HSE06 gives Pb7STe6 (#166) (pressurized to 8 GPa) a calculated bandgap energy of 0.7 eV.
evGW0@r2SCAN gives Rb3K2LiSb2 (R-3m) a calculated bandgap energy of 1.7 eV.